First-principles data

We ran r2SCAN on monoclinic TaCrIr10 (C2/m) and found that its V/N is 14.3 Å^3/atom.
When TaNbAs2O10 (Amm2) is calculated with HISS, the vt (polycrystal) is 2.989 km/s and the θD from the mean sound velocity is 409.4 K.
When rhombohedral CdTiN2 (R-3m) is calculated with LDA, the GH is 76.78 GPa, the Young's modulus E in the Hill approximation is 206.7 GPa, the elastic tensor component C11 is 416.3 GPa, the elastic tensor component C12 is 134.6 GPa and the elastic tensor component C13 is 138.2 GPa.
When orthorhombic YRhC2 (Amm2) is calculated with MACE-MPA-0 (machine-learned potential), the GH is 70.46 GPa, the Young's modulus E in the Hill approximation is 184.0 GPa, the Poisson's ratio (Hill) is 0.306, the longitudinal sound speed in the polycrystalline material is 6.202 km/s, the vt (polycrystal) is 3.280 km/s and the θD from the mean sound velocity is 456.4 K.
When trigonal In4P3As (P3m1) (+0.8% uniaxial strain along [0001]) is calculated with r2SCAN, the V/N is 26.5 Å^3/atom.
We ran r2SCAN on rhombohedral Ag3TaSSe3 (R3m) (-1.5% biaxial strain in the (0001) plane) and found that its low-frequency dielectric constant is 5.3.
We ran optPBE-vdW on cubic MgPtCuIn (F-43m) and found that its bulk modulus K is 105 GPa.
We ran LDA on CaCo2Si2 (I4/mmm) (-1.2% biaxial strain in the (001) plane) and found that its V/N is 14.0 Å^3/atom.
When tetragonal FeCo4Ga3 (P4/mmm) is calculated with MACE-MPA-0 (machine-learned potential), the GH is 88.41 GPa, the Young's modulus E in the Hill approximation is 228.1 GPa, the elastic tensor component C11 is 258.5 GPa, the elastic tensor component C12 is 141.7 GPa, the elastic tensor component C13 is 144.8 GPa and the elastic tensor component C33 is 251.2 GPa.
When monoclinic Ga2B2AsPSb2 (C2) is calculated with HSE06, the average bond length from P to its 2 closest atoms is 2.010 Å and the average bond length from As to its 2 closest atoms is 2.148 Å.
When monoclinic CaTl2I4 (C2/m) is calculated with PBEsol, the wavenumber of the lowest-lying optical phonon at the Brillouin zone centre (negative if imaginary) is 23.19 cm^-1 and the directionally averaged long-wavelength refractive index is 2.229.
When monoclinic Sn2Pt2S3Se5 (Pm) is calculated with rev-vdW-DF2 (remark: doubtful: it includes the strain energy of another functional's geometry), the E_f is -0.39 eV/atom.